DFT results

Q: What does rev-vdW-DF2 give for atomic hydrogen incorporated interstitially just below the (100)-oriented W surface (1.2 H atoms/nm², lowest-energy site within 2.15 Å below the surface)?
A: The lowest of the three H normal-mode frequencies in a rigid host is 645 1/cm, the frequency ν of the second stiffest of the three localized H modes with the host held fixed is 1439 1/cm and the largest of the three hydrogen vibration frequencies in the rigid-lattice approximation is 1680 1/cm.